| Formula | Symmetry | System | Functional | Remark | Result | measured |
|---|---|---|---|---|---|---|
| NbTaNa2O6 | Pmm2, #25 | - | WC | doubtful | orientationally averaged effective hole mass (harmonic average) 1.579 m₀ | - |
| Ru2LaP2 | I4/mmm, #139 | - | RPBE | - | cell volume per atom 18.2 A^3/atom | - |
| 1T-HfS2 | P-3m1, #164 | -1% biaxial strain parallel to (0001) | MACE-MPA-0+D3(BJ) (machine-learned potential) | - | ΔE vs. the undeformed cell 2.513 meV/atom; average in-plane normal stress (+ tensile, − compressive) -1.902 GPa | - |
| K2HF | P4/mmm, #123 | +1% biaxial strain parallel to (110) | r2SCAN | - | orientationally averaged effective hole mass (harmonic average) 1.315 m₀; ΔE vs. the undeformed cell 0.688 meV/atom; average in-plane normal stress (+ tensile, − compressive) 0.535 GPa | - |
| Al3LuO6 | R3, #146 | using the GaAl3O6 cell parameters | PBEsol | - | theoretical E_g 5.70 eV | - |
| SnTiS3Se | P3m1, #156 | - | PET-OMAD-S+D3(BJ) (machine-learned potential) | - | Voigt–Reuss–Hill shear modulus 31.18 GPa; VRH-averaged elastic modulus E 77.52 GPa; elastic constant C11 132.5 GPa; elastic constant C12 32.20 GPa; elastic constant C13 20.17 GPa; elastic constant C33 68.69 GPa | - |
| GeSi2O6 | C2, #5 | [010], [100] shear strain component = +1.5% | rigid-ion Morse (force field) | without LO-TO splitting | highest phonon wavenumber at q = 0 (without LO–TO splitting) 1049 cm-1 | - |
| HfSrO3 | R3m, #160 | - | AM05 | - | theoretical E_g 3.65 eV | HfSrO3 (cubic perovskite, Pm-3m): band gap = 6.1 eV |
| PtCo2IrSi4 | Pm, #6 | - | LDA | - | density of states within about 0.2 eV of the Fermi energy 0.290 states/eV per atom | - |
| PtSSe | - | sheet, -0.8% biaxial strain in its plane | MS2 | - | ΔE vs. the undeformed cell 1.780 meV/atom; mean in-plane stress (σ_xx + σ_yy)/2 (negative in compression) -0.868 N/m | - |
| Sn2Cu3Ni3 | Pm, #6 | +3% biaxial strain parallel to (001) | LDA | - | cell volume per atom 13.1 A^3/atom | - |
| ordered CuCl0.5I0.5 | P4mm, #99 | - | PBE+D3(BJ) | - | electron effective mass m* 0.25 m₀ | - |
| VTaC | P3m1, #156 | - | PET-OMat-S (machine-learned potential) | - | B_0 221 GPa | - |
| MoGeSi | I4mm, #107 | (110) in-plane biaxial strain of +2.4%, no out-of-plane cell relaxation | LDA | - | density of states within about 0.2 eV of the Fermi energy 0.180 states/eV per atom; Fermi velocity averaged over the Fermi surface 4.028 10⁵ m/s | - |
| FeSe | P63/mmc, #194 | - | rev-vdW-DF2 | doubtful | energy relative to the P4/nmm phase 162.4 meV/atom | - |
| BiRbK2Cl6 | Fm-3m, #225 | - | PW91 | - | theoretical E_g 3.87 eV | - |